Simulation summary

Within PBEsol, TiAlCu3 (R-3m) (R-3m order with 37% unlike pairs) (remark: doubtful: a label or description may not fit the structure that was computed) is found to have an energy relative to the R3m order with 57% unlike pairs of 30.39 meV/atom.